Calculated properties

adsorbed Mo(C$_6$H$_6$)$_2$ on the hydroxylated ($\bar{1}$11) surface of monoclinic HfO$_2$, with 2.3 terminal and 2.3 bridging OH groups per nm², coverage 0.76 per nm², intact by r2SCAN+rVV10 => deformation energy of the surface 0.06 eV, deformation energy of the adsorbate 0.04 eV, interaction energy of the deformed adsorbate and surface -0.94 eV, nonlocal dispersion term of the adsorption energy -0.53 eV
AsH3 adsorbed on hydroxylated anatase TiO2(001), with 4.7 terminal OH per nm², coverage 0.78 per nm², intact by r2SCAN+rVV10 (remark: the real surface's reconstruction is left out) => deformation energy of the surface 0.02 eV, deformation energy of the adsorbate 0.01 eV, interaction energy of the deformed adsorbate and surface -0.37 eV, nonlocal dispersion term of the adsorption energy -0.12 eV, zero-point energy change on adsorption 0.04 eV, highest harmonic wavenumber of the adsorbate 2249 cm-1
dicobalt hexacarbonyl tert-butylacetylene adsorbed on β-Si3N4(0001) with 6.0 F and 6.0 NH per nm², coverage 0.67 per nm², intact by r2SCAN+rVV10 => deformation energy of the surface 0.02 eV, deformation energy of the adsorbate 0.02 eV, interaction energy of the deformed adsorbate and surface -0.94 eV, nonlocal dispersion term of the adsorption energy -0.67 eV
SiH$_2$ adsorbed on Si(100)-(2×1) with one OH and one H per dimer, all OH on the same side of the row, coverage 0.85 per nm², intact by r2SCAN+rVV10 (remark: at best metastable, as a reacted form is lower in r2SCAN+rVV10) => deformation energy of the surface 0.25 eV, deformation energy of the adsorbate 0.04 eV, interaction energy of the deformed adsorbate and surface -1.86 eV, nonlocal dispersion term of the adsorption energy -0.14 eV, zero-point energy change on adsorption 0.14 eV, highest harmonic wavenumber of the adsorbate 2086 cm-1